Ge in FER-type silica with 2 Ge by PBE-D4 => CH3CN binding energy 62.9 kJ/mol, density (calc.) 2.02 g/cc, diameter of the largest sphere that can pass through the pores 3.9 Å